DFT results

Cu in Fm-3m, cleavage through a sheet of Pt on Cu sites in the (111) plane, 4.52 Pt per nm² or 1 per 4 primitive cells of the plane, neutral cell, cut between atomic planes 2.06 Å apart
functional: r2SCAN+rVV10 on r2SCAN geometries
remark: the same calculation in r2SCAN missed its lab check
change in relaxed ideal work of fracture per Pt atom (energy at the new surface minus that in the bulk, negative if embrittling): -0.08 eV
relative change in relaxed work of separation with respect to the pure crystal: -1.5 %